dissociation of adsorbed PH2 into PH* and H* on Al-terminated NiAl(100) by rev-vdW-DF2 → d(P–H) at the transition state for the bond being cleaved 1.73 angstrom, ν_imag of the transition state (magnitude, slab frozen) 1037 cm⁻¹, transition-state net Bader charge of the adsorbate -1.30 e, ZPE correction to Ea,fwd -0.15 eV